[hybrid DFT (HSE06)] (11-20) trigonal Ga2AlAs2Sb surface (space group #156), slab thickness = 6.3 Å: VBM depth below vacuum = 5.41 eV
[DFT (LDA)] GeSb2S2Te2 (space group R3m), sheet, 2 layers (remark: doubtful): VBM depth below vacuum = 6.31 eV
[SCAN] Pb2Sn2SeS5, atomically thin sheet (remark: doubtful): VBM depth below vacuum = 6.73 eV
[DFT (r2SCAN)] (010) orthorhombic Mg2SnS3 surface (space group #71), slab thickness = 11.0 Å: VBM depth below vacuum = 4.60 eV
[DFT (LDA)] rock-salt SrSe (space group Fm-3m), (110) surface, 15.4 Å film: VBM depth below vacuum = 4.32 eV
[HSE06@PBE] gamma-InSe (space group R3m), sheet, 1 layer: VBM depth below vacuum = 6.44 eV
[DFT-PBEsol] low quartz (SiO2), (0001) surface plane, slab thickness = 9.1 Å: VBM depth below vacuum = 8.36 eV; vs observed: SiO2 (amorphous): ionisation energy = 9.4 eV
[DFT-PBE] (11-20) trigonal InGaNAs surface (space group #156), slab thickness = 3.8 Å: VBM depth below vacuum = 5.29 eV
[DFT-PBE] (110) zinc-blende CdS surface (space group #216), slab thickness = 6.3 Å: VBM depth below vacuum = 5.90 eV; vs observed: CdS (phase not stated): ionisation energy = 6.7 eV (single crystal, (110) face, 1x1 surface)
[DFT-PBEsol] Ge2N2O (space group Cmc21), (110) surface, 4.9 Å film: VBM depth below vacuum = 6.65 eV
[DFT (r2SCAN)] (11-20) trigonal Pb4C3Ge surface (space group #156), slab thickness = 9.8 Å: VBM depth below vacuum = 4.24 eV
[DFT-PBEsol] (110) tetragonal YScN2 surface (space group #123), slab thickness = 4.7 Å: VBM depth below vacuum = 2.84 eV
[HSE06@PBE] (11-20) rhombohedral Pb2SSe surface (space group #166), slab thickness = 8.5 Å: VBM depth below vacuum = 5.01 eV
[DFT (LDA)] 1T-SnSe2, atomically thin sheet, 2-layer: VBM depth below vacuum = 6.14 eV
[DFT-PBEsol] (10-10) 2H-ZnSe surface, slab thickness = 10.4 Å: VBM depth below vacuum = 5.66 eV; vs observed: ZnSe (F-43m): ionisation energy = 6.76 eV
[revPBE+D3(BJ)] (11-20) hexagonal CdTe surface (space group #186), slab thickness = 6.9 Å: VBM depth below vacuum = 5.36 eV; vs observed: CdTe (F-43m): ionisation energy = 5.7 eV
[optB88-vdW] KI, slab cut parallel to the (001) plane, thickness: approx. 11 Å: VBM depth below vacuum = 5.53 eV
[DFT-PBE] (11-20) hexagonal Al2CO surface (space group #187), slab thickness = 3.5 Å: VBM depth below vacuum = 5.41 eV
[SCAN] (11-20) rhombohedral HgCdSeTe surface (space group #160), slab thickness = 9.1 Å: VBM depth below vacuum = 5.49 eV
[HSEsol] CuPt-ordered InGaSb2 (space group R3m), (11-20) surface, 6.8 Å film: VBM depth below vacuum = 5.04 eV
[DFT-PBE] (010) monoclinic HfZrO4 surface (space group #11), slab thickness = 5.4 Å: VBM depth below vacuum = 6.55 eV
[DFT (r2SCAN)] InSbTe3, atomically thin sheet (remark: doubtful): VBM depth below vacuum = 5.38 eV
[PW91] tetragonal zircon BiVO4 (space group I41/amd), (110) surface, 7.7 Å film: VBM depth below vacuum = 7.43 eV
[DFT-PBE] (11-20) trigonal SnGe3 surface (space group #156), d_slab = 8.4 Å, hydrogen termination: VBM depth below vacuum = 4.66 eV